Task: estimate the optB88-vdW//rev-vdW-DF2 result for Mo(C₆H₆)(CO)₃* → Mo(C₆H₆)(CO)₂* + CO* on Mo(110) with 9.1 CO/nm² preadsorbed (1.75 nm² of surface per periodic cell) (remark: the same calculation in rev-vdW-DF2 missed its lab check on clean surfaces' barriers; the barrier may be too high, as the path starts above the reactants' lowest state; any barrier to entering the layer is left out).
Answer: transition-state energy relative to the gas-phase reactant -2.74 eV